Simulation summary

According to r2SCAN meta-GGA, an O atom (bonded to 1 In, 1 Ga and 1 Zn; 3.51 Å from the defect) at interstitial H (charge -1; as a hydroxyl; nearest metals Zn at 2.3 Å, Zn at 2.6 Å, Zn at 2.6 Å, In at 2.7 Å and Ga at 3.0 Å) in amorphous phase of In-Ga-Zn-O with 5:1:3 cation stoichiometry (remark: such values missed their lab check; a learned potential made the glass; it may ionize in a larger cell; metals trap two of the electrons, and in HSE06 such forms are almost never as stable as charge +1) has a C_Q(¹⁷O) of 5.39 MHz and an electric field gradient asymmetry parameter of 0.40. At the HSE06 on r²SCAN geometries level, an O atom (bonded to 3 In; 2.66 Å from the defect) at an O vacancy (charge 0; the missing O was bonded to 2 In and 2 Zn; nearest metals Zn at 1.6 Å, In at 2.0 Å, Zn at 2.1 Å, In at 2.3 Å and Zn at 3.4 Å) in amorphous indium zinc oxide with an atomic In:Zn ratio of 1:1 (remark: such values missed their lab check; a learned potential made the glass; it may ionize in a larger cell) shows a C_Q(¹⁷O) of 7.11 MHz. At the r2SCAN meta-GGA level, an O atom (bonded to 1 In and 2 Zn; 3.07 Å from the defect) at an O vacancy holding two H (charge +2; as one H on metal and a hydroxyl; the missing O was bonded to 4 In; nearest metals In at 2.0 Å, In at 2.2 Å, In at 2.3 Å, In at 2.5 Å and Ga at 3.5 Å) in amorphous In-Ga-Zn oxide (In:Ga:Zn = 3:1:2) (remark: such values missed their lab check; a learned potential made the glass; includes a lasting rearrangement of the glass) shows a C_Q(¹⁷O) of 4.50 MHz and an electric field gradient asymmetry parameter of 0.65. According to r2SCAN meta-GGA, an O atom (neighbours Ga at 1.80 Å (which has 4 O), Ga at 1.85 Å (4 O), Zn at 2.00 Å (4 O); 3.36 Å from the defect) at an O vacancy (charge +2; the missing O was bonded to 2 Ga and 1 Zn; nearest metals Zn at 2.6 Å, Ga at 2.9 Å, Ga at 3.0 Å, Ga at 3.1 Å and Ga at 3.2 Å) in amorphous gallium zinc oxide with an atomic Ga:Zn ratio of 2:1 (remark: such values missed their lab check; a learned potential made the glass) has a C_Q(¹⁷O) of 3.69 MHz and an electric field gradient asymmetry parameter of 0.78.